Simulation summary

* Y3AgAl3 in C2/m: r2SCAN meta-GGA Y 4d contribution to N(E_F) in states per eV per Y atom 0.87, Ag 4d contribution to N(E_F) in states per eV per Ag atom 0.072, Al 3p contribution to N(E_F) in states per eV per Al atom 0.39